First-principles data

At the r2SCAN level, Ag5ZnSb (space group P4/mmm) shows a number of electrons in occupied 5p states per Sb atom of 3.8 and a centroid of the occupied Sb 5p PDOS (EF = 0) of -2.95 eV.

At the r2SCAN+U level, CuCrV4O12 (space group C2) shows a number of electrons in occupied 2p states per O atom of 4.8 and a normalized first moment of the occupied O 2p projected density of states about the VBM of -4.71 eV.

At the r2SCAN+rVV10 level, Na2AgYBr6 (space group R3) shows a number of electrons in occupied 4d states per Ag atom of 9.9, a normalized first moment of the occupied Ag 4d projected density of states about the VBM of -1.69 eV, a number of electrons in occupied 4d states per Y atom of 1.7, a number of electrons in occupied 4p states per Br atom of 5.5 and a normalized first moment of the occupied Br 4p projected density of states about the VBM of -1.84 eV.

At the r2SCAN level, RhPt12Zn3 (space group P4/mmm) shows a number of electrons in occupied 4d states per Rh atom of 8.2, a centroid of the occupied Rh 4d PDOS (EF = 0) of -2.80 eV, a number of electrons in occupied 5d states per Pt atom of 9.0, a centroid of the occupied Pt 5d PDOS (EF = 0) of -3.43 eV, a number of electrons in occupied 3d states per Zn atom of 10 and a centroid of the occupied Zn 3d PDOS (EF = 0) of -7.16 eV.

According to r2SCAN+rVV10, TaPtS5 (space group Cmcm) has a number of electrons in occupied 5d states per Pt atom of 8.2, a centroid of the occupied Pt 5d PDOS (EF = 0) of -3.94 eV, a number of electrons in occupied 5d states per Ta atom of 3.6, a number of electrons in occupied 3p states per S atom of 4.4 and a centroid of the occupied S 3p PDOS (EF = 0) of -3.11 eV.

At the r2SCAN level, Ba2BiV3O11 (space group P2_1/c) shows a number of electrons in occupied 3d states per V atom of 3.0, a normalized first moment of the occupied V 3d projected density of states about the VBM of -3.10 eV, a number of electrons in occupied 2p states per O atom of 4.9 and a normalized first moment of the occupied O 2p projected density of states about the VBM of -2.12 eV.

According to r2SCAN, LaCeH4 (space group P4/mmm) has a number of electrons in occupied 4f states per Ce atom of 1.1, a centroid of the occupied Ce 4f PDOS (EF = 0) of -0.51 eV, a number of electrons in occupied 1s states per H atom of 1.1 and a centroid of the occupied H 1s PDOS (EF = 0) of -4.29 eV.

At the r2SCAN+rVV10 level, C12H8O3S (space group P-1) shows a number of electrons in occupied 2p states per C atom of 2.8, a normalized first moment of the occupied C 2p projected density of states about the VBM of -4.78 eV, a number of electrons in occupied 1s states per H atom of 0.7, a normalized first moment of the occupied H 1s projected density of states about the VBM of -5.68 eV, a number of electrons in occupied 2p states per O atom of 4.6 and a normalized first moment of the occupied O 2p projected density of states about the VBM of -4.00 eV.

At the r2SCAN+rVV10 level, Rb3SnBiSb2 (space group Cm) shows a number of electrons in occupied 4p states per Rb atom of 6.0, a centroid of the occupied Rb 4p PDOS (EF = 0) of -12.63 eV, a number of electrons in occupied 5s states per Sn atom of 1.6, a centroid of the occupied Sn 5s PDOS (EF = 0) of -6.90 eV, a number of electrons in occupied 5p states per Sn atom of 2.6 and a centroid of the occupied Sn 5p PDOS (EF = 0) of -2.41 eV.

At the r2SCAN level, BaO (space group P6_3/mmc) shows a number of electrons in occupied 5p states per Ba atom of 5.9, a normalized first moment of the occupied Ba 5p projected density of states about the VBM of -10.95 eV, a number of electrons in occupied 2p states per O atom of 5.5 and a normalized first moment of the occupied O 2p projected density of states about the VBM of -0.80 eV.

According to r2SCAN, Ga2Al2GeO8 (space group C2/m) has a number of electrons in occupied 4s states per Ga atom of 0.5, a normalized first moment of the occupied Ga 4s projected density of states about the VBM of -6.04 eV, a number of electrons in occupied 4p states per Ga atom of 0.8, a normalized first moment of the occupied Ga 4p projected density of states about the VBM of -3.87 eV, a number of electrons in occupied 3p states per Al atom of 0.7 and a normalized first moment of the occupied Al 3p projected density of states about the VBM of -3.82 eV.

At the r2SCAN+U level, Tl2Ni(SeO4)2·6H2O (space group P21/c) shows a number of electrons in occupied 6s states per Tl atom of 2.0, a normalized first moment of the occupied Tl 6s projected density of states about the VBM of -2.33 eV, a number of electrons in occupied 6p states per Tl atom of 0.4, a normalized first moment of the occupied Tl 6p projected density of states about the VBM of -2.45 eV, a number of electrons in occupied 3d states per Ni atom of 8.2 and a normalized first moment of the occupied Ni 3d projected density of states about the VBM of -1.82 eV.

According to r2SCAN+rVV10, C30H44N2O4 (space group P-1) has a number of electrons in occupied 2p states per N atom of 3.5 and a normalized first moment of the occupied N 2p projected density of states about the VBM of -3.17 eV.

At the r2SCAN level, 2H-LiNbS2 (space group P63/mmc) shows a number of electrons in occupied 4d states per Nb atom of 4.2, a normalized first moment of the occupied Nb 4d projected density of states about the VBM of -3.61 eV, a number of electrons in occupied 3p states per S atom of 4.7 and a normalized first moment of the occupied S 3p projected density of states about the VBM of -4.63 eV.

According to r2SCAN+rVV10, Ba2CuZrS5 (space group Cmc2_1) has a number of electrons in occupied 5p states per Ba atom of 6.0, a centroid of the occupied Ba 5p PDOS (EF = 0) of -12.11 eV, a number of electrons in occupied 3d states per Cu atom of 9.5, a centroid of the occupied Cu 3d PDOS (EF = 0) of -2.32 eV, a number of electrons in occupied 4d states per Zr atom of 2.6 and a number of electrons in occupied 3p states per S atom of 5.0.

According to r2SCAN, TaNb3Ga2C2 (space group P3m1) has a number of electrons in occupied 5d states per Ta atom of 3.9, a centroid of the occupied Ta 5d PDOS (EF = 0) of -3.60 eV, a number of electrons in occupied 4d states per Nb atom of 4.1, a centroid of the occupied Nb 4d PDOS (EF = 0) of -3.31 eV, a number of electrons in occupied 4s states per Ga atom of 1.1 and a centroid of the occupied Ga 4s PDOS (EF = 0) of -6.60 eV.